A loss peak (mostly the C-H stretch of CH bonded to two C and Ru) in the infrared difference spectrum (after less before, reacting groups only, field normal to the surface, 20 cm-1 line width) of the step O-Ru(EtCp)* + N2H4 → O-Ru(NHNH2)* + EtCpH (earlier: Ru(EtCp)(dmpd) binds at O-H and loses dmpd as Hdmpd; dmpd = 2,4-dimethylpentadienyl) on low-cristobalite SiO$_2$(101) (single-silanol coverage: 4.9 nm⁻²) (simulation cell of 1.6 nm²) was studied in r2SCAN+rVV10 (remark: such values missed their lab check in r2SCAN+rVV10; the product may have lower forms), where its harmonic vibrational frequency equals 3213 cm-1.

The band of the Si-H stretch of SiH bonded to three Si (2 modes per cell) at the reacting site after the step O-H* + O-MoO2Cl* → (O)2MoO2* + HCl (earlier: MoO2Cl2 binds at O-H and loses Cl as HCl) on Si(100)-(2×1) with coadsorbed OH and H (one pair per dimer, all OH along one edge of the dimer row) (simulation cell of 1.2 nm²) was studied in DFT (PBEsol) (remark: the product may have lower forms), where its mean harmonic wavenumber weighted by IR intensity equals 2115 cm-1.

Within rev-vdW-DF2, the band of the symmetric Si-C stretch of CH3 bonded to Si (one mode per cell) at the reacting site after the step N-H* + SiMe3(NMe2) → N-SiMe3* + HNMe2 on amorphous Si3N4 with 4.3 NH2 and 4.3 NH per nm² (1.2 nm² cell) (remark: such values missed their lab check in r2SCAN+rVV10; one small patch, and a learned potential made the glass; the product may have lower forms; less sure, as it couples to atoms that were held) is found to have a harmonic vibrational frequency of 624 cm-1.

Within RPBE at r2SCAN's lattice, C on O's site next to Sr on Hf's site in HfO2 in Pca21 (charge +1, at a 3-fold site of O, C1 symmetry, local vibrational mode: the 2nd highest of 2, an asymmetric O-C-O stretch) (remark: its lab check passed, but had no case like this) is found to have a harmonic frequency of 966 cm-1.